Computed values

1. (100)-oriented Si0.5Ge0.5 (2×1 reconstruction, starting termination of one H per dimer atom, subsequent HF uptake of 0.8 nm⁻²), recoil ejection of SiHF from the surface, COM kick to SiHF along the outward normal, E_recoil = 7.019 eV, 2 Si-Si bonds to slab, group's Si at depth 1.47 Å from topmost atom, A_cell = 1.22 nm², T = 0 K, one run: r²SCAN molecular dynamics restoring force on the SiHF group at t = 151.3 fs 0.15 eV/Å